Calculated properties

GGA-PBEsol gives rhombohedral GeIrF₆ [#148] (remark: without LO-TO splitting) an ω_max(Γ) of 501 cm⁻¹.

r²SCAN gives rhombohedral Pb₂CdSnSe₄ [#160] (remark: without LO-TO splitting) an ω_max(Γ) of 160 cm⁻¹.

MACE-MPA-0 (machine-learned potential) gives tetragonal Ti₄MoCu₃ [#123] (remark: without LO-TO splitting) an ω_max(Γ) of 234 cm⁻¹.

r²SCAN gives Pb3PtS7Te [R3m] (on the lattice of Sn3PtS7Te) (remark: doubtful: differences from other cells or methods may come from unequal k-meshes, smearings or other settings; without LO-TO splitting) an ω_max(Γ) of 319 cm⁻¹.